RhF3 in Fd-3m
functional: DFT-HSE06
calculated largest energy gap near the Fermi level: 3.089 eV
calculated E_LUMO − E_HOMO: 3.089 eV